When the reaction O-H* + Cu(hfac)(vtms) → O-Cu(vtms)* + Hhfac (first ligand exchange; vtms = vinyltrimethylsilane) on hydroxylated m-HfO₂(-111) with 2.3 terminal and 2.3 bridging OH groups per nm² (surface supercell of 1.31 nm²) is calculated with HSE06-D3(BJ)//r2SCAN+rVV10 (remark: r2SCAN+rVV10 missed its lab check on barriers; a higher saddle may lie on the way; a lower path may exist; other bonds change too; the path ends above the lowest product, and the step's own rise may be far lower), the energetic span δE, max(Ej − Ei) with state j after state i, desorption included is 2.61 eV.
When the etch step *AlF + *O + HF(g) + HF(g) → *AlF-F + *O-H + HF(g), where F is shared with Al (HF splitting its H-F bond over AlF and O, with a second HF as the proton's relay) on fluorinated α-Al₂O₃(1-102) (8.2 nm⁻² terminal F, 8.2 nm⁻² bridging F) (at a site with one Al that starts bonded to O at 1.83, O at 1.85, O at 1.88, O at 1.94, O at 2.00 and F at 1.93 Å, 1.22 nm² cell) is calculated with r2SCAN+rVV10 (remark: not checked against measurements; other bonds change too; the product isn't quite the equation's; the surface is metastable, as it has a lower form), the reaction energy from separated reactants to separated products is -1.15 eV, the reaction energy ΔEr (free reactants to adsorbed products, desorption excluded) is -2.26 eV and the desorption energy E_des of the volatile product is 1.11 eV.
We ran PBEsol on the band of the bend of CH bonded to two C and Hf (mixed with the C-C stretch of CH bonded to two C and Hf; the highest in wavenumber of 7 such; 2 modes per cell) at the reacting site after the step O-H* + Hf(MeCp)2Me(OMe) → O-Hf(MeCp)Me(OMe)* + MeCpH on α-cristobalite SiO₂(101) slab bearing 4.9 single silanols (≡Si-OH) per square nanometer of surface (simulation cell of 1.6 nm²) (remark: such values missed their lab check in r2SCAN+rVV10; the product may have lower forms) and found that its intensity-weighted mean harmonic frequency is 1397 1/cm.
We ran r²SCAN on Si in P6₃/mmc (hexagonal-diamond structure, in tension along [0001], other stresses relaxed) and found that its smallest Christoffel matrix eigenvalue ρv² over all directions at 15% tensile strain is 32.1 GPa.
We ran TASK on an O vacancy with added NH near the interface of amorphous Al2O3 on amorphous InGaZnO4 (1.5 Å into the amorphous InGaZnO4 from interface 1) (remark: one site in one model; shallow levels aren't counted; the passivant doesn't stay bonded at the defect; includes a wider rearrangement of the stack; a more oxidized form may be more stable) and found that its most stable defect charge state with the Fermi energy at the amorphous InGaZnO₄ valence-band edge is 6 e.
We ran r²SCAN on gallium on a hafnium site at an I2-type (0001) stacking fault in Hf in P6₃/mmc (remark: not checked against measurements) and found that its segregation energy at the site closest to the fault plane (negative = bound) is -0.278 eV.
When a suspended 0.77 nm diameter [100]-oriented nanowire of Pt₂Si in I4/mmm (12-atom Pt₈Si₄ repeat unit, axial transport at 300 K) is calculated with PBEsol + non-self-consistent spin-orbit coupling on rescaled r2SCAN geometries (remark: not checked against measurements; very sensitive to the Fermi level), the G_ball is 2.34 G₀, the Sharvin conductance per unit area is 0.389 ×10¹⁵ S/m², the ballistic conductance per unit area relative to bulk is 0.809 and the conductivity normalised by its bulk value at the same constant τ is 0.181.
We ran r2SCAN on HSE06 geometries on B on Si's site next to Mg on Si's site in 4H-SiC in P63mc (4H polytype, charge -1, spin 1, on the quasi-cubic site of Si and the quasi-cubic site of Si, about C1 symmetry) (remark: the ground state is unsure) and found that its spin population summed over all B atoms is -0.01 electrons, its spin population summed over all C atoms is 1.84 electrons, its spin population summed over all Mg atoms is 0.11 electrons and its spin population summed over all Si atoms is 0.06 electrons.
When an O atom (bonded to 1 H at 0.98 Å, 1 Zn at 2.00 Å and 2 In at 2.11 to 2.50 Å; bonded to the added H; 6.6 Å into the amorphous In3GaZn2O8 from the other interface) at W on In's site with added H (charge +4; 7.1 Å into the amorphous In3GaZn2O8 from the interface) in a stack of a-Al₂O₃ on a-In₃GaZn₂O₈ is calculated with HSE06 ΔSCF (remark: atoms' shifts narrowly missed their lab check; one small model of the interface; includes a wider rearrangement of the stack), the XPS binding-energy shift of O 1s from the same atom's defect-free value is 3.07 eV.
When an isolated Hf adatom on the bare GaN(10-10) surface is calculated with r2SCAN+rVV10 (remark: this method missed its lab check on metal adatoms; a lower site may have been missed; the program warned about an electronic state; one such structure, met by chance), the E_ads relative to the isolated atom, incorporated or surface-restructured configuration is -7.895 eV.
We ran r2SCAN-D4/SMD//B3LYP-D4 on the attack of HF on SiF₃-OGa(OH)₂(H₂O) (a cluster representing gallium silicate) that breaks the Si–O bond in water (3 additional explicit H₂O, etchant at 1 mol L⁻¹, associative reaction path) (remark: this method missed its lab check; the change with temperature is unreliable; the metal has fewer neighbors than in many solids, so may react far more easily than its film; the metal may hold too few waters; forms with a further bridge, which can be much lower, were left out) and found that its common logarithm of the transition-state theory (TST) rate per bond per second in 1 molar etchant at 80 °C is 7.7.
We ran r²SCAN on a Ga atom (bonded to 4 O; 3.20 Å from the defect) at interstitial H (charge -1; as a hydroxyl; nearest metals Ga at 2.5 Å, Ga at 2.5 Å, Ga at 2.7 Å, Ga at 3.2 Å and Ga at 3.2 Å) in amorphous-phase Ga₂O₃ (remark: such values missed their lab check; a learned potential made the glass; metals trap two of the electrons) and found that its C_Q (e²qQ/h) of ⁷¹Ga is -16.3 MHz and its quadrupolar asymmetry parameter ηQ is 0.18.